Computed values

At the vdW-DF3-opt2 level, ZrAl$_2$ (zirconium dialuminide) [P6/mmm] (under uniaxial strain of -4.5% in the [1-100] direction) (remark: doubtful) shows an E$_{strain}$ of 22.05 meV per atom.

According to PET-OMAD-S (machine-learned potential), AlN (aluminum nitride) [F-43m] (shear strain of +3.6% between the [001] and [110] directions) has an E$_{strain}$ of 6.925 meV per atom and a stress in shear of 5.892 GPa.

At the N12 level, tetragonal silver gallium sulfide (under uniaxial strain of +0.75% in the [001] direction) shows an E$_{strain}$ of 0.105 meV per atom and a tension-positive uniaxial stress of 0.286 GPa.

According to DFT (r2SCAN), KTaO$_3$ (potassium tantalate) [Pm-3m] ((110) plane strained biaxially by +1.5%) has an E$_{strain}$ of 6.961 meV per atom and an average in-plane stress (tensile positive) of 5.973 GPa.

At the DFT (PBEsol) level, RbLiGeF$_6$ [P312] (shear strain of +1.2% between the [0001] and [1-100] directions) shows an E$_{strain}$ of 0.098 meV per atom and a stress in shear of 0.168 GPa.

According to HISS, NbAs (niobium arsenide) [I4$_1$md] ((110) plane strained biaxially by +2%, remaining dimensions unchanged) has an E$_{strain}$ of 19.32 meV per atom and an average in-plane stress (tensile positive) of 8.599 GPa.

According to DFT (r2SCAN), ScBi$_2$SbS$_6$ [P1] (under uniaxial strain of -2.4% in the [001] direction) has an E$_{strain}$ of 2.108 meV per atom and a tension-positive uniaxial stress of -1.046 GPa.

At the DFT (r2SCAN) level, chalcostibite copper antimony disulfide (under uniaxial strain of +3% in the [100] direction) shows an E$_{strain}$ of 5.695 meV per atom and a tension-positive uniaxial stress of 2.861 GPa.

At the EAM (force field) level, Pd4Au [Immm] (+0.5% biaxial strain in the (010) plane) shows an E$_{strain}$ of 0.274 meV per atom and an average in-plane stress (tensile positive) of 0.568 GPa.

At the PET-OMat-S+D3(BJ) (machine-learned potential) level, orthorhombic SiS2 [Ibam] (-1.5% uniaxial strain along [100]) shows an E$_{strain}$ of 0.383 meV per atom and a tension-positive uniaxial stress of -0.256 GPa.

According to SevenNet-l3i5+D3(BJ) (machine-learned potential), CdSbO$_2$F [P2$_1$/m] ((100) plane strained biaxially by +1%, remaining dimensions unchanged) has an E$_{strain}$ of 1.611 meV per atom and an average in-plane stress (tensile positive) of 1.610 GPa.

At the DFT (r2SCAN) level, 2H-gallium phosphide (under uniaxial strain of +0.8% in the [11-20] direction) shows an E$_{strain}$ of 0.562 meV per atom and a tension-positive uniaxial stress of 1.214 GPa.